Compound, Symmetry, Case, Functional, Distance from In to its farthest first-shell neighbor [Å], Average strain perpendicular to the loading direction [%]
In2AlAsSb2, F222, +3% uniaxial strain along [001], r²SCAN, 3.195, -0.664
Ni2In, Pnma, +0.5% uniaxial strain along [001], r²SCAN, 3.013, -0.170
In2Si2O7, P21/m, +1.5% uniaxial strain along [100], r²SCAN, 2.511, -0.534